Calculated properties

With G0W0@ωB97X-D3(BJ)//ωB97X-D3(BJ), we obtain for gaseous AlH(OSiMe3) (name: hydrido(trimethylsiloxo)aluminium) (remark: not checked against measurements) a binding energy of occupied level 7, counted from the highest, with levels of like energy grouped of 13.6 eV, a binding energy of occupied level 8, counted from the highest, with levels of like energy grouped of 14.0 eV, a binding energy of occupied level 9, counted from the highest, with levels of like energy grouped of 14.4 eV, a binding energy of occupied level 10, counted from the highest, with levels of like energy grouped of 14.7 eV, a binding energy of occupied level 11, counted from the highest, with levels of like energy grouped of 17.1 eV and a binding energy of occupied level 12, counted from the highest, with levels of like energy grouped of 22.1 eV. With RPBE//rev-vdW-DF2, we obtain for AlH3–N(CH3)3 bond cleavage in adsorbed AlH3(N(CH3)3) on Ru(0001) precovered by 11.8 F/nm², giving AlH3* + N(CH3)3* (cell cross-section 1.02 nm^2) (remark: any barrier to entering the layer is left out; only an estimate, as no saddle converged) an apparent activation barrier, referenced to the gas-phase reactant of -1.05 eV. Calculations on a Si atom (bonded to 1 N at 1.84 Å, 2 Si at 2.38 to 2.49 Å and 1 Ge at 2.53 Å; bonded to the added N; 1.8 Å into the Si0.75Ge0.25 from the Si0.75Ge0.25/SiO2 interface at the channel's upper face) at N on Si's site with added H (charge 0; 3.2 Å into the Si0.75Ge0.25 from the Si0.75Ge0.25/SiO2 interface at the channel's upper face) in a stack of HfO2/SiO2 on (001) Si0.75Ge0.25 coherently strained to silicon with r2SCAN ΔSCF on HSE06 geometries (remark: atoms' shifts narrowly missed their lab check; one small model of the interface; the alloy is an ordered stand-in; the frozen core made Si's shifts 12% too large in test molecules) yield a Si 2p core-level shift (CLS) from the mean binding energy inside the Si0.75Ge0.25 in the absence of the defect of 0.95 eV. Calculations on the vacancy-Ti pair (V_{O}–Ti_{Zr}) in monoclinic zirconia (P21/c) (charge 0, spin 1, on the O site with 3 Zr at a mean 2.09 Å, about C1 symmetry, nucleus: Ti with 6 O at 2.04 to 2.28 Å, part of the defect and with the most spin) with r2SCAN on HSE06 geometries (remark: transition-metal guests' couplings missed their lab check; the orbital term is left out, and may be large; in a test radical the isotropic part was over 25% off the all-electron value) yield a dipolar hyperfine constant T for ⁴⁷Ti (A∥ = a_iso + 2T) of 7.17 MHz. Calculations on InGaZnO4 (R3m) doped with tin to 4.9×10²⁰ atoms/cm³ (4% of the zinc sites) (host crystal with unmixed Ga and Zn layers at its undoped r2SCAN lattice constants, regularly spaced neutral dopants, without spin-orbit effects) with r²SCAN (remark: not checked against measurements; the mass is rough, as the band is strongly mixed) yield a carrier group velocity at the Fermi surface divided by that of the pristine host band, corrected for the array's zone folding of 1.14. With DD-PBE0 on HSE06 geometries, we obtain for the Hf-Al pair (Hf_{Y}–Al_{Y}) in cubic yttrium oxide (Ia-3) (charge 0, spin 1/2, on the Y site with 6 O at a mean 2.28 Å and the Y site with 6 O at a mean 2.28 Å, about C1 symmetry, nucleus: Hf with 6 O at 2.00 to 2.20 Å, part of the defect, 5.19 Å from the atom with the most spin) a spin-up minus spin-down electron count in the atom's Voronoi cell of 0.003 electrons. Calculations on AlCpCl2 adsorbed on Al-terminated NiAl(100) with rev-vdW-DF2 (remark: an adsorbate's ring lies on the surface, and has nearly left its metal; some starts fell apart, so it may be short-lived) yield a ΔZPVE on adsorption of -0.09 eV, an adsorbate net charge from Bader charge analysis of -2.92 e, a work function shift on adsorption at 1 adsorbate per 1.0 nm² of 0.85 eV and an ω_max of the adsorbate (harmonic) of 2951 1/cm. Calculations on the etch step (*N)3Si(OH) + H2O(g) → (*N)2Si(OH)2 + *NH (H2O breaking the Si-N back bond, with a neighbouring group of the surface as the proton's relay) on β-Si3N4(10-10) with 4.5 NH2 and 4.5 NH per nm² (1.32 nm² cell) with r2SCAN+rVV10 yield a ZPE correction to the activation energy from the adsorbed state of -0.08 eV, a zero-point vibrational energy (ZPVE) contribution to the transition state energy relative to isolated reactants of 0.01 eV, a change in zero-point energy upon adsorption, before reaction of 0.09 eV and a ZPE correction to ΔE_rxn (product relative to separated reactants) of 0.12 eV. Calculations on monoclinic (P21/c) Hf0.5Zr0.5O2 with Sn on 6.25% of the cation sites (clamped to the polar phase's (111) plane at -2% biaxial strain, in its own lowest orientation, one quasi-random Hf15Zr15Sn2O64 cell) with PBEsol (remark: not checked against measurements; the monoclinic phase is strongly distorted) yield a short lattice constant of the pseudocubic cell of 5.036 Å, an intermediate pseudocubic lattice constant of 5.153 Å and a length of the longest pseudocubic cell edge of 5.353 Å. With a mean-field microkinetic model on RPBE//rev-vdW-DF2 (worse than guessing on published processes), we obtain for thermal ALD of TiSi2 on Si/Ti-terminated C54-TiSi2(131) (axes a < b < c) from Ti(N(CH3)2)4, then SiCl4, then H2 (doses: 10 Pa for 2 s then 100 Pa for 10 s then 100 Pa for 10 s, with 5 s purges) (remark: this model missed its lab check; the model has no sink for the precursor's carbon, so any that stays limits growth; saturation is unsure, as dense layers rebuild the surface; no growth of TiSi2; that may be false, as this functional puts deposition too far uphill) a net Si loading per cycle at T = 100 °C of 0.00 atoms/nm², a net Ti loading per cycle at T = 100 °C of 0.00 atoms/nm², a net Si loading per cycle at T = 200 °C of 0.00 atoms/nm², a net Ti loading per cycle at T = 200 °C of 0.00 atoms/nm², a net Si loading per cycle at T = 300 °C of 0.00 atoms/nm² and a net Ti loading per cycle at T = 300 °C of 0.00 atoms/nm². Calculations on the reaction Si-N + HCl → Si-Cl + H-N of one molecule with one Si-N bond in amorphous Si4O5N2 network (at one 1.73 Å bond picked as typical, with the attacked Si bonded to 2 O and 2 N, and the leaving N to 3 Si at angles of 107° and 129° to the bond, before the molecule comes) with r2SCAN+rVV10 (remark: a learned potential made the glass) yield a Bader effective charge of the Si being attacked of 3.18 e and a leaving N Bader charge of -2.31 e. Calculations on the reaction N(g) → N(surface) on initially bare Al(100), after adsorbing 3.1 N per nm² (1.27 nm² cell) with RPBE//r2SCAN+rVV10 (remark: r2SCAN+rVV10 missed its lab check; a rebuilt layer, which a real surface needn't reach) yield a coverage-averaged reaction energy, 0 → this coverage of -6.13 eV. With r²SCAN, we obtain for a free-standing 0.76 nm thick (111) film of CoSi (P213) (12 atomic layers, unlike faces with the top one Co-terminated and cut 0.71 Å above the next Si layer, with 3 N atoms/nm² adsorbed in an ordered layer on the top face, 300 K, current along [10-1], by projection on atomic spheres) (remark: magnetic here, unlike the bulk, perhaps spuriously; functionals differ widely on its moments) a ballistic conductance projected onto layer 6 from the top (Si), normalised to the total of 2.4 %, a ballistic conductance projected onto layer 7 from the top (Co), normalised to the total of 18.5 %, a ballistic conductance projected onto layer 8 from the top (Si), normalised to the total of 0.8 %, a ballistic conductance projected onto layer 9 from the top (Co), normalised to the total of 5.0 %, a ballistic conductance projected onto layer 10 from the top (Si), normalised to the total of 2.8 % and a ballistic conductance projected onto layer 11 from the top (Co), normalised to the total of 20.1 %. Calculations on the Σ5 (210)[001] symmetric tilt grain boundary in fcc Ir (loaded normal to the GB at 0 K, lateral dimensions fixed, 30-site bicrystal, minimum width 3.9 Å, GB spacing 13 Å, 450 eV cutoff, strain relative to the clean bicrystal length, tension positive) with RPBE (remark: not fully relaxed; a rearranged structure's, as it has already given way in part) yield a tensile stress at 18.75% strain of 12.2 GPa, a tensile stress at 19.5% strain of 14.9 GPa and a tensile stress at 21% strain of 18.6 GPa. With r2SCAN on HSE06 geometries, we obtain for Pb substituting for Hf in monoclinic hafnium oxide (charge +1, spin 1/2, about C1 symmetry, nucleus: O with 3 Hf at 2.05 to 2.13 Å, 2.66 Å from the atom with the most spin) (remark: in a test radical the isotropic part was over 25% off the all-electron value) an isotropic ¹⁷O HFCC of -7.71 MHz and a ¹⁷O dipolar hyperfine coupling T (A∥ = a_iso + 2T) of -10.2 MHz. With LAK on r2SCAN geometries, we obtain for a Ga atom (bonded to 4 O; 2.46 Å from the defect) at interstitial H (charge +1; as a hydroxyl; nearest metals Ga at 2.4 Å, Ga at 2.5 Å, Ga at 2.5 Å, Zn at 3.0 Å and Ga at 3.1 Å) in amorphous Ga-Zn oxide (Ga:Zn = 5:1) (remark: such values missed their lab check; a learned potential made the glass) a ⁷¹Ga quadrupole coupling constant (C_Q) of 13.5 MHz. With LC-ωPBE-D3(BJ)/SMD//B3LYP-D4, we obtain for the aqueous oxidation of the Si-C bond of Si(OSiH3)(OH)2-CH3 (a cluster model of a low-k organosilicate) by H2O2 with F⁻ (3 further explicit waters, etchant at 1 mol/L, its parts already together, multistep oxidation) (remark: this method missed its lab check) a G(reactant complex) − G(separated reactants) at 25 °C of 8.6 kJ mol⁻¹, a ΔG_TS1 referenced to the separate reactants (Si–O bond making and H transfer, T = 25 °C) of 78.2 kJ mol⁻¹, a relative Gibbs energy of the intermediate adduct (25 °C, separated reactants taken as zero) of 69.2 kJ mol⁻¹, a Gibbs energy of the second transition state relative to the separated reactants (C-O forms, Si-C breaks, O-O breaks and 2 H transfers, 25 °C) of 177.5 kJ/mol and a G_rel of the product complex (25 °C, reference: infinitely separated reactants) of -329.1 kJ mol⁻¹. With r2SCAN+rVV10, we obtain for the band of the Hf-O stretch of OH bonded to Hf (one mode per cell) at the reacting site after the step Hf-O-H* + AlMe3 → Hf-O-AlMe2* + CH4 (earlier: HfCl4 binds at O-H and loses Cl as HCl, then H2O replaces the grafted group's Cl with OH, releasing HCl (three times)) on α-cristobalite SiO2(101) with 4.9 single silanols per nm² (1.6 nm² cell) (remark: such values missed their lab check in r2SCAN+rVV10; the product may have lower forms; less sure, as it couples to atoms that were held) a harmonic wavenumber of 617 1/cm. With r²SCAN, we obtain for an O atom (bonded to 2 Ga and 2 Zn; 3.49 Å from the defect) at an O vacancy with one H 3.1 Å away (charge -1; as H on metal; the missing O was bonded to 3 Ga; the metals nearest to the vacant site are Ga at 1.6 Å, Ga at 2.3 Å, Ga at 2.6 Å, Ga at 3.0 Å and Zn at 3.2 Å) in amorphous InGaZnO_x (In/Ga/Zn molar ratio 1/4/1) (remark: such values missed their lab check; a learned potential made the glass; it may ionize in a larger cell; metals trap two of the electrons, and in HSE06 such forms are almost never as stable as charge +1; includes a lasting rearrangement of the glass) a nuclear quadrupole coupling constant C_Q of ¹⁷O of 2.66 MHz and a quadrupolar asymmetry parameter ηQ of 0.42. Calculations on CO2* dissociation to CO* + O* over O-precovered (12.9 nm⁻²), Si-terminated tetragonal WSi2(112) (cell cross-section 1.24 nm^2) with rev-vdW-DF2 (remark: the surface itself rearranges; the layer rearranges into a higher form than its reference, and a lower one may exist; may include a further rebuilding of the surface) yield a d(O–C) at the transition state for the bond being cleaved of 1.95 Å, a TS imaginary mode frequency with a frozen slab (absolute value) of 134 1/cm, a q_ads(TS), net Bader charge of -1.58 e and a ZPVE correction to the forward barrier height of -0.06 eV. Calculations on (Zn, Ti) co-doped layered hexagonal Al0.67Sc0.33N with 2.08% Zn and 2.08% Ti on the cation sites, layers held flat (fully relaxed, single Al30Sc16TiZnN48 SQS) with r2SCAN+rVV10 (remark: not checked against measurements) yield an a of 3.435 Å and a lattice parameter c of 4.292 Å. With PBEsol+SOC + Landauer transport, we obtain for N at the Σ3 (111)[1-10] symmetric tilt grain boundary in bcc W (solute in interstitial positions, 1.44 per nm² of boundary area) (remark: the same calculation in r2SCAN missed its lab check on pure metals' clean boundaries; may not be converged) an excess specific resistance relative to the clean boundary of -0.090 fΩ m², a resistance–area product (RA) of 1.36 fΩ m², an average probability of electron reflection of 51.7 % and a ballistic Landauer conductance per unit area of 0.3816 ×10¹⁵ S/m². Calculations on interstitial B at the coincidence interface of tetragonal MoSi2(110) with bcc Ta(110) (one solute atom per 1.06 nm², matched at 3:7 surface cells, rotated by 24.7°, Ta strained by 1.4% and -3.1%) with r²SCAN (remark: this method missed its lab check; an idealized interface, with no sites tried inside the Ta; the conductor would break within itself first) yield a Δ(2γ_int) per solute atom in the Rice-Wang model, solute on the Ta fracture surface (negative = embrittling) of -0.09 eV and a change in the Griffith work of interfacial separation due to the solute (solute on the Ta fracture surface) of -0.01 J/m². Calculations on O at a vacancy of Ni near Ni on Al's site in Ni2Al3 (P-3m1) (replacing one 1a Al atom) with r²SCAN (remark: not checked against measurements; it's magnetic in only some functionals) yield a formation energy relative to that of off-center O on Al's site, at the 1a Al site of -1.30 eV. With dielectric-dependent r2SCAN hybrid on r2SCAN geometries, we obtain for Ge_Ga at an a-type edge threading dislocation in GaN (gallium nitride) (P63mc) (Burgers vector 1/3⟨11-20⟩, line along [0001], glide plane (1-100), core structure: 8 ring, one defect per 10.4 Å of line) (remark: the same calculation in r2SCAN missed its lab check in Si; the clean core has a lower form, which was corrected for) a defect–dislocation binding energy for q = +1, positive for attraction of 0.55 eV. Calculations on the vacancy-P pair (V_{Si}–P_{Si}) in zircon-type hafnium silicate (charge 0, C1 symmetry, atom: the defect's P, with 4 O as neighbours) with r²SCAN yield an Einstein frequency along the stiffest axis (all other atoms fixed) of 809 1/cm, an Einstein-oscillator wavenumber ν̃_E for one atom vibrating along its second-stiffest axis in an otherwise rigid lattice of 720 1/cm and an Einstein-oscillator wavenumber ν̃_E for one atom vibrating along its axis of smallest force constant in an otherwise rigid lattice of 691 1/cm. Calculations on a normal In–O bond near the Al2O3/In0.5Ga0.5As interface on the cation-terminated (001) face (0.5 Å into the amorphous Al2O3 from interface 1, the upper cation-terminated (001) face of In0.5Ga0.5As against Al2O3, total charge 0, reaction: In-O + H2O → In-OH + H-O) with r²SCAN (remark: one path at one site in one model; the products have a lower arrangement; not checked against measurements) yield a reverse reaction barrier of 0.66 eV and a ΔE = E_final − E_initial of -0.19 eV. Calculations on antipolar orthorhombic (Pbca) HfO2 with In on 6.25% of the cation sites and compensating vacancies on 1.56% of the O sites (clamped to the polar phase's (001) plane at 0% biaxial strain, in its own lowest orientation, one quasi-random Hf30In2O63 cell) with HSE06 on r2SCAN+rVV10 geometries (remark: not checked against measurements) yield a HOMO offset relative to the polar Pca2_1 film, with levels aligned at the anions of -0.11 eV and a CBO with respect to the polar Pca21 film, aligned at the anions of 0.11 eV. With RPBE on r2SCAN geometries, we obtain for Na_Ir in a-Ir45Ta55 (site-averaged) (remark: not checked against measurements; a learned potential made the glass; only 2 sites gave a value; sites were chosen for an easy hop of the host's atom) an energy gained on bringing an Ir vacancy from far away to a neighbouring site of 0.08 eV. Calculations on Hg substituting for Sn in rutile tin dioxide (P42/mnm) (N↑ − N↓ equivalent to 1 μB at q = -1 and 0 μB at q = -2) with HSE06 yield a (1-/2-) defect level above the top of the valence band of 2.16 eV and a (1-/2-) defect level below the bottom of the conduction band of 0.70 eV. With rev-vdW-DF2, we obtain for gaseous Cu2(C7H12N3)2 (C7H12N3 has SMILES C1CN=C2[N-]CCCN2C1) (from the crystal with space group P21/c, 2 formula units per primitive cell) a smallest harmonic vibrational wavenumber ν̃_min of 13 1/cm. Calculations on inward diffusion of O at the Ni-terminated δ-Ni2Si(100) surface (axes b < a < c, the most weakly bound atom of an adsorbed layer of 9.6 O atoms/nm² (5 per cell), with the others left on the surface, from its most stable site on the surface to that up to 2.15 Å deep) with BEEF-vdW on rescaled rev-vdW-DF2 geometries (remark: not checked against measurements; metastable, as a structure with another adatom moved lies lower; magnetic, but relaxed without spin; the highest saddle may be that of a move along the surface; the saddle leads to a state with another adatom moved) yield an overall activation energy (no ZPE) of 0.74 eV.